## amorphous InGaZnO4 of low density (5.53 g/cm³), O atom (neighbours Zn at 1.96 Å (which has 4 O), Zn at 2.14 Å (4 O), In at 2.14 Å (6 O), In at 2.21 Å (3 O); 2.95 Å from the defect) at an O vacancy (charge 0; the missing O was bonded to 2 In and 1 Zn; nearest metals In at 1.6 Å, In at 1.9 Å, Zn at 3.4 Å, Zn at 3.4 Å and Zn at 3.5 Å)
LAK ΔSCF on r2SCAN geometries results
remark: not checked against measurements; a learned potential made the glass
O 1s binding energy relative to the average for oxygen in the defect-free film: -0.12 eV

## carbon (C) [Fd-3m], germanium-oxygen pair (Ge(C)–O(C)), charge -2, atom: O with 1 C at 1.26 Å and 1 Ge at 1.70 Å, part of the defect
HSE06 ΔSCF on r2SCAN geometries results
remark: such values missed their lab check
ΔEB(O 1s) relative to O_i (q = 0): -4.21 eV

## bare (111)-oriented platinum surface, O atom (in CO; bonded to C) of the adsorbed product of the step Ru(dmbd)(CO)3 → Ru(dmbd)(CO)2* + CO* (dmbd = 2,3-dimethylbutadiene), coverage = 0.94/nm2
r2SCAN ΔSCF on r2SCAN+rVV10 geometries results
remark: not checked against measurements; the program warned about the relaxation's electronic state; the product may have lower forms
shift in oxygen 1s binding energy, after addition of the substrate's work function before adsorption, from that of oxygen bonded to carbon in Ru(dmbd)(CO)₃ vapour: -2.99 eV
initial-state part of the O 1s shift (relative to O bonded to C in gaseous Ru(dmbd)(CO)3, after adding the adsorbate-free surface's work function): -0.09 eV
final-state (screening) part of the O 1s shift (relative to O bonded to C in gaseous Ru(dmbd)(CO)3, after adding the adsorbate-free surface's work function): -2.90 eV

## amorphous HfO₂ capacitor with TiN(001) electrodes and 5.2 excess O atoms per nm², O atom (bonded to 1 Ti at 1.96 Å and 2 Hf at 2.09 to 2.24 Å; 2.3 Å from the defect's centre; 2.1 Å into the amorphous HfO2 from the electrode's outer plane) at an O vacancy (2.1 Å into the amorphous HfO2 from the electrode's outer plane) in a stack
PBEsol ΔSCF on r2SCAN geometries results
remark: atoms' shifts narrowly missed their lab check; one small model of the interface; the stack has a lower, rebuilt form
O 1s core-level shift relative to the same atom in the defect-free structure: 0.34 eV
O 1s binding-energy shift excluding final-state screening, vs. the same atom with no defect: 0.23 eV
O 1s ΔBE, final-state part (with defect minus without, same atom): 0.11 eV